Simulation summary

V5Pd (space group C2/m), -2.25% biaxial strain in the (001) plane, other dimensions held
functional: WC
theoretical band gap: 0.00 eV

Ag2Cu3Al5 (space group Cm), -2.4% biaxial strain in the (100) plane
functional: LDA
theoretical band gap: 0.00 eV

nickel aluminum antimonide Ni₁₂AlSb₃ (space group #123)
functional: HSEsol
theoretical band gap: 0.00 eV

Al₅P₂AsSb₂ (space group #160), R3m order with 29% unlike pairs
functional: HSE06
theoretical band gap: 1.03 eV

Fe2Rh3Pt2 (space group C2/m), on the lattice of Ir2Rh3Pt2
functional: PBEsol+DMFT
theoretical band gap: 0.00 eV

In₃GaP₄O₁₆ (space group #5)
functional: MN15-L
theoretical band gap: 3.91 eV

intermetallic TiCuAl₂ (space group #123)
functional: mBEEF
theoretical band gap: 0.00 eV

MgZn3Se4 (space group Cc)
functional: HSE06
theoretical band gap: 2.61 eV